Computed values

## amorphous phase of InGaZnO4 (270 K/ps quench), O atom (bonded to 2 Ga and 1 Zn; 2.75 Å from the defect) at an O vacancy holding two H (charge 0; as two H on metals; the missing O was bonded to 2 In and 2 Ga; nearest metals Ga at 1.8 Å, In at 2.1 Å, Ga at 2.4 Å, In at 2.5 Å and In at 3.6 Å)
LAK on r²SCAN geometries results
remark: such values missed their lab check; a learned potential made the glass
quadrupole coupling C_Q of ¹⁷O: -4.02 MHz